At the HSE06 hybrid DFT level, Ti_La in hexagonal La2O3 (charge 0, spin 1/2, about Cs symmetry, nucleus: O with 1 Ti at 1.91 Å and 3 La at 2.50 to 2.58 Å, 1.91 Å from the atom with the most spin, mean of 2 alike) shows an a_iso(¹⁷O) of 3.99 MHz, an anisotropic ¹⁷O hyperfine coupling constant b (A∥ = a + 2b) of -0.99 MHz, a ¹⁷O quadrupolar coupling constant CQ of -0.16 MHz, a quadrupolar asymmetry parameter ηQ of 0.09, an integrated spin magnetization in the atom's Voronoi volume of -0.001 electrons and an atomic s spin population ρs (PAW sphere) of -0.001 electrons.
According to PBEsol on HSE06 geometries, W_Hf in HfO2 [Pca2_1] (charge 0, spin 1, about C1 symmetry, nucleus: O with 1 W at 2.10 Å and 3 Hf at 2.15 to 2.25 Å, 2.1 Å from the atom with the most spin) (remark: the electron may be partly the host's own) has an a_iso(¹⁷O) of 1.61 MHz, an anisotropic ¹⁷O hyperfine coupling constant b (A∥ = a + 2b) of 1.93 MHz, a ¹⁷O quadrupolar coupling constant CQ of 1.59 MHz and an integrated spin magnetization in the atom's Voronoi volume of 0.068 electrons.